Computed values

According to PBE, a (010)-oriented surface of ordered Ta0.5Nb0.5WMo (Amm2) (film 9.0 angstroms in thickness) has a near-Fermi-level density of states (DOS, window half-width ≈ 0.2 eV) of 0.708 states/eV per atom.